Calculated properties

AgGeTeO6 in C2/c, at 600 K by r2SCAN -> median free path (heat carriers) 20 nm, median speed (heat carriers) 2.8 km/s, median lifetime (heat carriers) 7.1 ps